First-principles data

Q: What does PBEsol on HSE06 geometries give for Cl on O's site next to interstitial F in monoclinic ZrO2 [P21/c] (charge -1, spin 1/2, on the O site with 3 Zr at a mean 2.09 Å, about C1 symmetry, nucleus: Zr with 7 O at 2.04 to 2.35 Å and 1 Cl at 3.26 Å, 4.01 Å from the atom with the most spin) (remark: hardly checked against measurements for such a metal; much of the isotropic part may be the PAW potential's error; the isotropic part is numerically unsure by about 3 MHz; the orbital term is left out, and may be large; the isotropic part lacks core polarization)?
A: The isotropic hyperfine parameter a for zirconium-91 is 2.93 MHz.

Task: estimate the DD-PBE0 on HSE06 geometries result for a complex of a Si-for-Hf substitution and a missing O atom (Si<sub>Hf</sub>–v<sub>O</sub>) in HfZrO<sub>4</sub> (HZO) [Pc, No. 7] (polar orthorhombic phase, Hf and Zr in alternate (001) planes, charge +1, spin 1/2, on the O site with 2 Hf and 2 Zr at a mean 2.19 Å, about C1 symmetry, nucleus: Zr with 6 O at 2.06 to 2.27 Å, 3.4 Å from the atom with the most spin) (remark: hardly checked against measurements for such a metal; this charge is never the stable one; much of the isotropic part may be the PAW potential's error; the isotropic part is numerically unsure by about 3 MHz; the orbital term is left out, and may be large; the isotropic part lacks core polarization).
Answer: isotropic hyperfine parameter a for zirconium-91 -1.29 MHz

Q: What does DFT-HSE06 give for an Al-for-Si substitution (Al<sub>Si</sub>) in ZrSiO<sub>4</sub> (zirconium silicate) [I4<sub>1</sub>/amd, No. 141] (charge +1, spin 1, about C2 symmetry, nucleus: Zr with 8 O at 2.06 to 2.30 Å, 2.22 Å from the atom with the most spin, mean of 2 alike) (remark: a lower, rearranged state exists; the isotropic part is numerically unsure by about 3 MHz; the isotropic part lacks core polarization)?
A: The isotropic hyperfine parameter a for zirconium-91 is 4.18 MHz.